First-principles data

Calculations on Cs2PbCl3I (I4mm) with DFT-LDA yield an atomic volume of 38.0 Å³ per atom.
Calculations on SnGe2C5 (R3m) with SevenNet-l3i5 (machine-learned potential) yield a lowest ω_opt(Γ) (< 0 if imaginary) of 78.06 1/cm.
Calculations on BaO2Sc2 (I4/mmm, tetragonal) with DFT-LDA yield a density of electronic states g(E) within roughly 0.2 eV on either side of the Fermi level of 0.617 states/eV per atom.
With r2SCAN+SOC, we obtain for ordered W0.25Mo0.75 (Cmmm, orthorhombic) an E_form of 0.01 eV per atom.